formula; symmetry; case; functional; remark; result; experiment
titanium(III) oxybromide; No. 59; two-dimensional structure, 2-layer-thick film; r2SCAN meta-GGA; -; DOS near EF (about ±0.2 eV) 0.519 states/eV per atom; -
ordered RbCd0.5Hg0.5F3; No. 225; -; GGA-PBE; doubtful: the cell and its end members may not have kept one structure; mixing energy relative to RbCdF3 and RbHgF3 in the Pm-3m structure 2.018 meV atom⁻¹; -
thortveitite-type indium digermanate; -; -; HSE06@PBE; -; "calculated largest eigenvalue gap in the neighborhood of the Fermi level 3.398 eV; calculated electronic gap between occupied and empty levels 3.398 eV"; band gap 4.43 eV
WSeTe; No. 186; two-dimensional structure, 3-layer-thick film; HSE06 hybrid DFT; -; calculated smallest valence-to-conduction band gap at the same k-point 0.763 eV; -
SrPbGe2O6; P4/mmm; neutral O vacancy (site 1 of 2), 30-atom cell; GGA-PBEsol; -; "mean outward relaxation of the nearest neighbours around the defect -0.004 angstrom; maximum host-atom displacement Δr_max 0.235 angstrom"; -
cadmium aluminum sulfide; No. 141; P atom occupying a S lattice site, sublattice concentration 1/16; RPBE+D3; doubtful: it includes the strain energy of another functional's geometry; substitutional energy 2.58 eV; -
CoPtNi; No. 44; (010)-oriented surface, 7.2 Å thick film; GGA-PBEsol; -; work function 5.02 eV; -
gallium orthoniobate; No. 65; (010)-oriented surface, 6.7 Å thick film; HSE06@PBE; -; calculated electronic band gap 4.84 eV; -